1. β-Ga2O3: r2SCAN energy above hull 0.0 meV/atom, cohesive energy 4.93 eV/atom, density 5.93 g/cm³; vs experiment: cohesive energy = 4.94 eV per atom (heats of formation), density = 5.88 g/cm³ (beta)
2. HfZrO4 [Pc], Ga on Hf's site next to Si on Hf's site, an ordered alloy: r2SCAN (remark: some electrons of Ga_Hf–Si_Hf(-3) may be the host's own; some electrons of Si_Hf(-2) may be the host's own) binding energy (positive if they attract) (Ga_Hf(-1) + Si_Hf(-2) → Ga_Hf–Si_Hf(-3)) 0.20 eV
3. defect chalcopyrite CdAl2Te4, Al-on-Cd antisite defect (Al_{Cd}), Δμ at the growth limit of lowest defect ΔHf: r²SCAN+rVV10 with HSE06 band edges formation energy with Fermi level in mid gap 0.08 eV
4. Ag2HgSnTe2S2 [C2], self-trapped electron: r²SCAN+rVV10 (remark: no self-trapped carrier was found) trapping energy 0.00 eV